First-principles data

When C on O's site next to interstitial Cu in α-quartz SiO2 in P3221 (net spin 1 μB at charge 0 and 0 μB at charge -1, in a metastable form at charge -1) is calculated with HISS (remark: such barriers missed their lab check, and real ones can be far lower), the classical barrier for electron capture at charge state 0 (configuration-coordinate diagram) is 0.62 eV and the Marcus activation energy for electron capture by the defect in charge state 0 is 0.53 eV.

When the reaction Si-O + NH3 → Si-NH2 + H-O of one molecule with one Si-O bond in amorphous TiSi2O6 (at one 1.61 Å bond picked as typical, with the attacked Si bonded to 4 O, and the leaving O to 2 Si at an angle of 134° to the bond, with the molecule beside it, before it reacts) is calculated with r²SCAN+rVV10 (remark: a learned potential made the glass; other bonds change too), the separation between the Si under attack and the departing O is 1.62 Å, the d(Si–N) between the attacked atom and the N from the molecule is 3.34 Å, the internuclear distance r from the transferred H to the N of the attacking molecule is 1.03 Å and the O···H distance (leaving atom to transferred atom) is 3.97 Å.

When the reaction 1/2 H2(g) → H(surface) on initially unpassivated GaAs(110) with hydrogen adsorbed to an areal density of 4.4 atoms/nm² (in-plane supercell area: 1.35 nm2) is calculated with RPBE//r²SCAN+rVV10 (remark: r2SCAN+rVV10 missed its lab check on metals), the avg. reaction energy, zero to current coverage is 0.03 eV and the mean ΔE$_{rxn}$ from 3.0 nm⁻² up to this coverage is -0.03 eV.

When In on Hf's site in HfO2 in Pca21 (net spin 1 μB at charge 0 and 0 μB at charge -1) is calculated with r²SCAN (remark: the same atoms are lower as another defect; from an extrapolated curve; such values missed their lab check), the Franck–Condon energy E$_{FC}$ in final charge state 0, from the ground-state geometry of initial charge state -1 is 0.72 eV and the Huang–Rhys S of the final charge state 0 after a vertical transition at the geometry of charge state -1 is 26.

We ran HSE06 on r²SCAN geometries on a Ga atom (neighbours O at 1.82, 1.89, 2.00 and 2.20 Å; H at 1.64 Å; nearest metal In at 3.00 Å; 1.64 Å from the defect) at an O vacancy with one H 2.0 Å away (charge -1; as H on metal; the missing O was bonded to 3 In; the metals nearest to the vacant site are In at 1.7 Å, In at 1.7 Å, In at 2.2 Å, Ga at 3.6 Å and Ga at 3.6 Å) in amorphous In-Ga-Zn oxide (In:Ga:Zn = 3:1:2) (remark: such values missed their lab check; a learned potential made the glass; metals trap two of the electrons, and in HSE06 such forms are almost never as stable as charge +1) and found that its quadrupole interaction constant C_Q of the ⁷¹Ga nucleus is 27.8 MHz and its electric-field-gradient (EFG) asymmetry η is 0.50.

When one adsorbed Ir atom on an Ni(111) substrate is calculated with transition-state theory on r²SCAN+rVV10 with RPBE's prefactor (remark: this method missed its lab check on barriers; only a scale, as the barrier is under 3 kT), the hopping rate per path in the easiest direction at 25 °C is 1.4e+11 s⁻¹, the hopping rate per path in the easiest direction at 100 °C is 2.3e+11 s⁻¹, the hopping rate per path in the easiest direction at 250 °C is 4.2e+11 s⁻¹ and the hopping rate per path in the easiest direction at 400 °C is 5.9e+11 s⁻¹.

When Zr substituting for one Si atom at a depth of 5.0 Å in Ni/Si-terminated NiSi(010) (lattice constants ordered b < a < c) is calculated with r²SCAN+rVV10 on rescaled rev-vdW-DF2 geometries (remark: the same calculation in rev-vdW-DF2 missed its lab check on pure metals), the energy to replace one silicon atom with zirconium using the elemental solids as reservoirs is 0.98 eV.

When an O atom (neighbours Ga at 1.85 Å (which has 4 O), Ga at 1.92 Å (5 O), Ga at 2.09 Å (5 O); 3.06 Å from the defect) at an O vacancy holding one H (charge +1; as H on metal; the missing O was bonded to 1 In, 1 Ga and 1 Zn; nearest metals Ga at 1.9 Å, In at 2.2 Å, Zn at 2.2 Å, Ga at 3.4 Å and Ga at 3.6 Å) in a-InGaZnO (In:Ga:Zn = 1:4:1) is calculated with HSE06 on r²SCAN geometries (remark: such values missed their lab check; a learned potential made the glass), the nuclear quadrupole coupling constant C_Q of ¹⁷O is 4.98 MHz and the electric-field-gradient (EFG) asymmetry η is 0.32.

When an O atom (neighbours Zn at 1.99 Å (which has 4 O), Zn at 2.07 Å (3 O), In at 2.11 Å (5 O), In at 2.22 Å (6 O); 3.22 Å from the defect) at an O vacancy (charge 0; the missing O was bonded to 4 Zn; nearest metals Zn at 1.6 Å, Zn at 1.7 Å, Zn at 1.8 Å, Zn at 1.8 Å and Ga at 3.5 Å) in a-InGaZnO (In:Ga:Zn = 1:1:4) is calculated with r²SCAN with a full core hole (remark: such values missed their lab check; a learned potential made the glass), the shift in the O K-edge absorption threshold with respect to the same atom without the defect is -0.11 eV and the E$_{centroid}$(with defect) − E$_{centroid}$(without defect) for the same atom's O K-edge absorption is 0.15 eV.

We ran transition-state theory on HSE06-D3(BJ)//r²SCAN+rVV10 on the reaction SiCl4(g) → SiCl3* + Cl* (dissociative adsorption; SiCl3 goes to the Ge rest atom and Cl to the Ge adatom) at an adatom and the nearest rest atom (bare Ge and bare Ge) on clean Ge(111)-2×2 adatom surface (1.66 nm² simulation cell) (remark: r2SCAN+rVV10 missed its lab check on barriers) and found that its base-10 logarithm of the per-site rate (s⁻¹, per free site) of barrier crossing from the gas at 1 Torr and 300 °C is 1.7, its base-10 logarithm of the per-site rate (s⁻¹, per free site) of barrier crossing from the gas at 1 Torr and 400 °C is 1.7, its base-10 logarithm of the per-site rate (s⁻¹, per free site) of barrier crossing from the gas at 1 Torr and 500 °C is 1.6, its log10 k (s⁻¹) for barrier crossing from the adsorbed state, 300 °C is 7.1, its log10 k (s⁻¹) for barrier crossing from the adsorbed state, 400 °C is 7.8 and its log10 k (s⁻¹) for barrier crossing from the adsorbed state, 500 °C is 8.3.

When the (H$_{\mathrm{i}}$–As$_{\mathrm{C}}$) defect complex in cubic diamond (C) (net spin moment: 1 μB for charge +1, 0 μB for charge 0, metastable defect configuration for charge 0) is calculated with HISS (remark: the pair isn't bound at some charges; such values missed their lab check), the Franck–Condon energy E$_{FC}$ in final charge state +1, from the ground-state geometry of initial charge state 0 is 0.27 eV, the Huang–Rhys S of the final charge state +1 after a vertical transition at the geometry of charge state 0 is 2.6, the 1D effective phonon energy ħΩ, charge +1, +1/0 CCD is 106 meV, the Franck–Condon energy E$_{FC}$ in final charge state 0, from the ground-state geometry of initial charge state +1 is 0.31 eV, the Huang–Rhys S of the final charge state 0 after a vertical transition at the geometry of charge state +1 is 3.3 and the 1D effective phonon energy ħΩ, charge 0, +1/0 CCD is 96 meV.

We ran rev-vdW-DF2 on an ordered monolayer of the phosphonic acid C6H6F9O3P (R-PO(OH)2 → RPO3H* + ½ H2, R = 1H,1H,2H,2H-perfluorohexyl) on pristine Ta(110) (remark: this kind of calculation missed its lab check) and found that its packing density with the lowest energy per molecule among 2.61, 3.26 and 3.72 is 2.61 molecules/nm².